r²SCAN predicts that K2FeO3 (C2/c) has a net magnetization of 0.00 Bohr magnetons per atom. r²SCAN predicts that CoO2 (Pnma) has a density of 5.49 g/cm3, a formation energy with respect to competing phases of 17 meV per atom, a cohesive energy of 4.57 eV per atom and a D(EF) of 0.06 per eV per atom. r²SCAN predicts that tetragonal KMnS2 (I-42d, #122) has a net magnetization of 0.00 Bohr magnetons per atom. HSE predicts that tetragonal SrReO3N (P41, #76) has a calculated band gap Eg of 4.46 eV.